Simulation summary

1. BeGeSb2 [I-42d, #122], (110) face, outermost layer Sb, subsurface BeGe: r2SCAN+rVV10 E_vac − EF 4.8 eV
2. Ca2BiO6As [Cmc21, #36], (110) face, outermost layer O, subsurface CaO: DFT (r2SCAN) surface energy σ 0.7 J m⁻²
3. Sn3Te2S [Immm], (101) surface, ending in Sn over Te: r2SCAN+rVV10 outward displacement of the outermost Sn atoms relative to the slab centre -0.29 angstrom
4. α-quartz SiO2 [P3221], As on Si's site: DD-RSH-CAM full width at half maximum of the emission band at 300 K for hole capture at charge 0 1.19 eV
5. Y7Au2Te2 [Imm2], (010) surface, ending in half a plane of YTe2 over Y: DFT (r2SCAN) outward displacement of the outermost Y atoms relative to the slab centre -0.42 angstrom, outward displacement of the outermost Te atoms relative to the slab centre -0.02 angstrom
6. gallogermanate bromide sodalite (Ga3Na4Ge3O12Br), (211) face, outermost layer a half-occupied layer of O, subsurface O, a half-occupied layer of Na, NaGaGeO (out of NaGaGeO2) and 2 O, from the bulk band edges: DFT (r2SCAN) E_vac − E_CBM 3.7 eV
7. TcNaCl5 [C2/c, #15]: r2SCAN+rVV10 minimum Tc–Cl interatomic distance 2.32 angstrom, minimum Na–Cl interatomic distance 2.77 angstrom
8. half-Heusler SnPdHf, (110) face, outermost layer SnPdHf, subsurface SnPdHf, from the bulk band edges: DFT (r2SCAN) E_vac − E_CBM 4.0 eV
9. Ca4AsPO [I4mm, #107], missing P atom (V_P), growth conditions giving the lowest defect formation energy: r2SCAN with HSE06 band edges (remark: further charges may be stable) E_form (EF at midgap) 0.07 eV
10. GeS2 [I-42d], interstitial Ge: r2SCAN with HSE06 band edges ε(2+/0) − Ev 1.82 eV, Ec − ε(2+/0) 1.88 eV, ε(0/2-) − Ev 2.67 eV, Ec − ε(0/2-) 1.03 eV
11. Ca3WO6 [P21/c], Gd on Ca's site, site 4e at 0.23 0.06 0.74: r2SCAN with HSE06 band edges (remark: further charges may be stable) number of unpaired non-4f electrons (q = +1) 0.00, number of unpaired non-4f electrons (q = 0) 1
12. cotunnite-type calcium hydride, In dopant on a Ca site (In_Ca): hybrid DFT (HSE06) ε(+/-) − Ev 2.47 eV, Ec − ε(+/-) 1.58 eV
13. ordered MgBr0.5Cl1.5 [R-3m, #166], Br-on-Cl antisite defect (Br_Cl), growth conditions giving the lowest defect formation energy: r2SCAN+rVV10 with HSE06 band edges defect formation energy at the valence band maximum (q = +1) -0.79 eV, defect formation energy at the valence band maximum (q = 0) 0.00 eV
14. AgZnAl2 [R-3m], (0001) surface, ending in Al over Zn and, on the other side, ending in Ag over Al: DFT (r2SCAN) γ_avg 1.10 J m⁻², mean tensile surface stress τ (in-plane average) 3.4 N/m
15. Li2HfF6 (lithium hexafluorohafnate) [P-31m, #162], Li self-interstitial (Li_i), growth conditions giving the lowest defect formation energy: r2SCAN with HSE06 band edges defect formation energy at the valence band maximum (q = +1) -6.64 eV, defect formation energy at the valence band maximum (q = 0) 2.37 eV
16. Mg2SrSb2 [P-3m1, #164], Al dopant on a Mg site (Al_Mg): hybrid DFT (HSE06) ε(+/0) − Ev 1.48 eV, Ec − ε(+/0) 0.02 eV
17. Nb4NiSi [P4/mcc], (100) surface, ending in Ni over Nb: DFT (r2SCAN) E_vac − EF 4.2 eV
18. ScInB2O6 [R-3, #148], N dopant on an O site (N_O): r2SCAN with HSE06 band edges (remark: further charges may be stable) number of unpaired electrons in the 0 charge state 1, number of unpaired electrons in the -1 charge state 0.00
19. DyTlSe2 [R-3m, #166], Dy self-interstitial (Dy_i): r2SCAN+rVV10 with HSE06 band edges emission linewidth at 300 K for electron capture by the +2 charge state 0.34 eV
20. Heusler SnTiFe2, Fe/Ti site exchange, charge: 0: DFT (r2SCAN) formation energy of a pair of neighbouring anti-site defects 0.89 eV
21. GeO2 [P42/mnm], P migration by the interstitial mechanism, rutile, charge +3: DFT (r2SCAN) E_mig for 3D diffusion 3.00 eV
22. InCu2BSe4 [I-4, #82], Be dopant on a B site (Be_B), growth conditions giving the lowest defect formation energy: r2SCAN with HSE06 band edges defect formation energy at the valence band maximum (q = 0) 0.44 eV, defect formation energy at the valence band maximum (q = -1) 0.54 eV
23. TmRbP4O12 [P21/c, #14], missing Tm atom (V_Tm): hybrid DFT (HSE06) (remark: further charges may be stable; 4f levels left out) ε(-/2-) − Ev 2.41 eV, Ec − ε(-/2-) 5.17 eV, ε(2-/3-) − Ev 2.62 eV, Ec − ε(2-/3-) 4.96 eV
24. MgHgSe2 [R3m], (10-14) surface, ending in half a plane of MgHg over Se, from the bulk band edges: hybrid DFT (HSE06) E_vac − E_CBM 5.3 eV